With r2SCAN, we obtain for orthorhombic HfSc3N4 in Cmmm, No. 65 (-3% axial strain in the [001] direction) a longest distance from N to its first shell of neighbours of 2.297 Å and a mean transverse strain of 0.588 %.
Calculations on orthorhombic ZrYNO2 in I2_12_12_1, No. 24 with HSE06 yield a longest distance from N to its first shell of neighbours of 2.325 Å.